DFT results

Calculations on butanal adsorbed on β-Si3N4(0001) with 6.0 F and 6.0 NH per nm² (non-dissociative adsorption, θ = 0.67 nm⁻²) with r²SCAN+rVV10 yield a deformation energy of the surface of 0.05 eV, an energy cost of distorting the adsorbate from its free geometry to its adsorbed geometry of 0.01 eV, an adsorbate-surface interaction energy relative to the deformed fragments of -0.72 eV and an E_c^nl contribution to E_ads of -0.28 eV.

Calculations on PhSH adsorbed on hydroxylated monoclinic HfO2(-111), with 2.3 terminal OH and 2.3 bridging OH per nm² (non-dissociative adsorption, θ = 0.76 nm⁻²) with r²SCAN+rVV10 yield a deformation energy of the surface of 0.21 eV, an energy cost of distorting the adsorbate from its free geometry to its adsorbed geometry of 0.05 eV, an adsorbate-surface interaction energy relative to the deformed fragments of -1.60 eV and an E_c^nl contribution to E_ads of -0.52 eV.

Calculations on AsH3/Si(100)-p(2×2), clean surface with buckled dimers (non-dissociative adsorption, θ = 0.85 nm⁻²) with r²SCAN+rVV10 (remark: at best metastable, as a reacted form is lower in r2SCAN+rVV10) yield a deformation energy of the surface of 0.16 eV, an energy cost of distorting the adsorbate from its free geometry to its adsorbed geometry of 0.18 eV, an adsorbate-surface interaction energy relative to the deformed fragments of -1.34 eV, an E_c^nl contribution to E_ads of -0.18 eV, a ΔE_ZPE on adsorption of 0.06 eV and a harmonic wavenumber of the highest-frequency adsorbate mode of 2275 cm^-1.

Calculations on HfCp2Cl2 adsorbed on α-cristobalite SiO2(101) with 4.9 single silanols per nm² (coverage 0.61 per nm², intact) with r²SCAN+rVV10 yield a deformation energy of the surface of 0.17 eV, an energy cost of distorting the adsorbate from its free geometry to its adsorbed geometry of 0.02 eV, an adsorbate-surface interaction energy relative to the deformed fragments of -1.10 eV and an E_c^nl contribution to E_ads of -0.45 eV.

Calculations on Fe(acac)3/hydroxylated α-Al2O3(0001), bridging OH density 15.3 nm⁻² (non-dissociative adsorption, θ = 0.73 nm⁻²) with r²SCAN+rVV10 yield a deformation energy of the surface of 0.13 eV, an energy cost of distorting the adsorbate from its free geometry to its adsorbed geometry of 0.31 eV, an adsorbate-surface interaction energy relative to the deformed fragments of -1.73 eV and an E_c^nl contribution to E_ads of -0.90 eV.